Simulation summary

formula  space group  case  theory  result
K₂AgTaS₄  Fddd  (010)-oriented surface, film thickness 6.8 Å  LAK  ionization potential (IP) 5.2 eV
Mg₂AsH  P4/mmm  Te at the As position (TeAs), substitution level 1/8  PBE  density of electronic states g(E) within roughly 0.4 eV on either side of the Fermi level 0.066 states/eV per atom
GeSiN₂O  P2₁  S at the N position (SN) (next to 1 Ge and 2 Si), 12.5% S-doped  PBE+rVV10L  net spin magnetization integrated over the cell 1 Bohr magnetons; maximum local spin moment 0.283 Bohr magnetons
Al₂B₂N₂AsP  Pmm2  -  LDA  mean atomic volume 14 Å³/atom
ScCo₃B₂  P6/mmm  -  AM05  density of electronic states g(E) within roughly 0.4 eV on either side of the Fermi level 0.589 states/eV per atom
Ti₂NbVO₈  Immm  -  LAK  maximum local spin moment 1.719 Bohr magnetons
MoAsI  R3m  2D slab, 2L  LDA  computed band gap Eg 0.0 eV
TaNbC₂  P-6m2  -  PBE  density of electronic states g(E) within roughly 0.2 eV on either side of the Fermi level 0.811 states/eV per atom; mean magnitude of the group velocity on the Fermi surface 3.403 10⁵ m/s